DFT results

SiOCH model surface of methylated a-SiO2 (2.8 Si-CH3/nm², 1.4 OH/nm²), reaction O-H* + Ru(PhEt)(Et-chd) → O-Ru(PhEt)(Et-chd·H)* (Ru(PhEt)(Et-chd) = (1-ethyl-1,4-cyclohexadiene)(ethylbenzene)ruthenium) at a full inhibitor layer of acetic acid (bound by AcOH + OH* → C2H3O2* + H2O; 0.7 per nm²), surface cell area 1.45 nm², p = 10 Pa by transition-state theory on optB88-vdW//r2SCAN+rVV10 (remark: not checked against measurements; crowded by its periodic images; one patch of a glass that a learned potential made; the slab may have a lower form; with estimated vibrations) => Arrhenius parameter Ea for the rate constant from the adsorbed state at 250 °C 1.80 eV, log10 of the forward rate constant from the adsorbed state (s⁻¹) at 250 °C -4.7, log₁₀ of the forward reaction rate per surface site (s⁻¹) at 250 °C, back reaction ignored -10.4
amorphous Al2O3 film surface with an areal OH density of 7.2/nm², reaction O-H* + MoCl5 → O-MoCl4* + HCl at a full inhibitor layer of iodoethane (bound by EtI + H* → C2H5* + HI; 4.5 per nm²), surface cell area 1.11 nm², p = 10 Pa by transition-state theory on optB88-vdW//r2SCAN+rVV10 (remark: not checked against measurements; from a constrained structure, not a true saddle; one patch of a glass that a learned potential made; the slab has a lower form; with estimated vibrations) => Arrhenius parameter Ea for the rate constant from the adsorbed state at 400 °C 1.60 eV, log10 of the forward rate constant from the adsorbed state (s⁻¹) at 400 °C 1.2, log10 of the reaction probability per impingement at T = 400 °C -8.3